Simulation summary

- Ti5FeN6 in C2/m, (010) surface, 8.9 Å film: GGA-PBEsol (remark: not the ground state) magnetic moment per atom 0.27 μB/atom